{"compound": "sapphire (aluminum oxide)", "system": "Ca_Al–Zn_Al pair, charge -1, spin 1/2, about C1 symmetry, nucleus: Zn with 5 O at 1.90 to 2.25 Å, part of the defect, 2.33 Å from the atom with the most spin", "method": "DFT-HSE06", "remark": "the isotropic part lacks core polarization", "zinc-67 hyperfine interaction along the principal axis of weakest coupling [MHz]": -14.5, "zinc-67 hyperfine interaction along the principal axis of intermediate coupling strength [MHz]": -17.1, "⁶⁷Zn principal hyperfine coupling constant (largest in magnitude) [MHz]": -21.9}
{"compound": "beta-gallium(III) oxide", "space_group": "C2/m", "system": "N_O–Zn_Ga pair, charge +2, spin 1, on the Ga site with 4 O at a mean 1.84 Å and the O site with 3 Ga at a mean 1.91 Å, about C1 symmetry, nucleus: Zn with 3 O at 1.85 to 1.91 Å and 1 N at 2.20 Å, part of the defect, 2.2 Å from the atom with the most spin", "method": "DFT-HSE06", "remark": "the ground state is unsure; the isotropic part lacks core polarization", "zinc-67 hyperfine interaction along the principal axis of weakest coupling [MHz]": -0.44, "zinc-67 hyperfine interaction along the principal axis of intermediate coupling strength [MHz]": -8.15, "⁶⁷Zn principal hyperfine coupling constant (largest in magnitude) [MHz]": -9.44}
{"compound": "wurtzite ZnO", "space_group": "P63mc", "system": "Ag on Zn's site next to Ga on Zn's site, charge +1, spin 1/2, about C1 symmetry, nucleus: Zn with 4 O at 1.96 to 1.99 Å, 3.07 Å from the atom with the most spin", "method": "DFT-HSE06", "remark": "the isotropic part lacks core polarization", "zinc-67 hyperfine interaction along the principal axis of weakest coupling [MHz]": -4.13, "zinc-67 hyperfine interaction along the principal axis of intermediate coupling strength [MHz]": -6.29, "⁶⁷Zn principal hyperfine coupling constant (largest in magnitude) [MHz]": -6.66}